formula  symmetry  case  functional  remark  result  experimental value
TaMoS4  -  neutral tantalum-on-molybdenum antisite defect (Ta_Mo) in a sheet, 36-atom cell  PBEsol  -  density of states within about 0.4 eV of the Fermi level 0.475 states/eV per atom  -
Cu3Au-type PdAu3  -  -  LDA  doubtful  density of states within about 0.2 eV of the Fermi level 0.317 states/eV per atom; mean Fermi velocity 8.361 10⁵ m/s  -
TiNbRu2  Fm-3m, cubic  -  PBEsol  -  lattice constant a 6.188 Å; density 9.614 g/cm³; mean distance to the nearest neighbour 2.679 Å; shortest distance between two atoms 2.679 Å  -
NaH  Fm-3m  (001) surface, 21.5 Å film  PBE  -  electron affinity 0.83 eV  -
Bi2Sb2STe5  Pm, monoclinic  nanosheet, 3 layers  PBE+D3(BJ)  -  mean distance to the nearest neighbour 2.939 Å; height between the outermost atoms 27.55 Å; mean spacing of the layers 10.02 Å  -
Ta3WO8  C2/m, monoclinic  -  LDA  -  density of states within about 0.4 eV of the Fermi level 0.406 states/eV per atom  -
CoNi2Sn2S2  C2/m, monoclinic  -  r2SCAN  -  density of states within about 0.4 eV of the Fermi level 0.367 states/eV per atom; spin polarisation near the Fermi level -18.22 %; largest spin moment on one atom 1.107 μB  -
YRu2Si2  I4/mmm  (100) surface, 6.2 Å film  PBEsol  -  density of states within about 0.2 eV of the Fermi level 0.681 states/eV per atom  -
lithium bismuthide (Li3Bi)  P63/mmc, hexagonal  (10-11) facet, 11.2 Å film  PBEsol  -  ionization energy 3.28 eV  Li3Bi (Fm-3m): ionisation energy 3.6 eV (photoemissive threshold)
AlBN2  R3m  -  PBE  -  calculated widest gap near the Fermi level 3.176 eV; calculated gap between filled and empty levels 3.176 eV  -
CsCNO  Pnma  (100) surface, 11.7 Å film  PBE+D4  -  calculated smallest direct gap 4.446 eV  -
PtPdS4  P2/m, monoclinic  nanosheet, 1 layer  PBE+D3(BJ)  -  electron affinity 5.13 eV  -
Ti3CN2  P-3m1, trigonal  (10-10) facet, 7.8 Å film  PBE  doubtful: it includes the strain energy of another functional's geometry  surface energy 3.07 J/m2  -
galena (lead sulfide)  -  (1 1 0) facet, 6.4 Å film  PBE  -  work function 4.27 eV  PbS (Fm-3m): work function 4.8 eV
FeCo2Ni2  I4/mmm, tetragonal  -  MEAM (force field)  -  lowest optical phonon at the zone centre (negative if imaginary) 117.4 cm⁻¹  -
Th2Al  I4/mcm, tetragonal  -  PBEsol  -  volume 27.0 Å³/atom  -